| Formula | Space group | Method | Valence spin splitting [meV] | Valence spin splitting coefficient α [eV Å] | Conduction spin splitting [meV] | Conduction spin splitting coefficient α [eV Å] |
|---|---|---|---|---|---|---|
| Be₂RbAsH₂ | Cmcm, no. 63 | r²SCAN with spin–orbit coupling | 0.00 | 0.00 | 0.00 | 0.00 |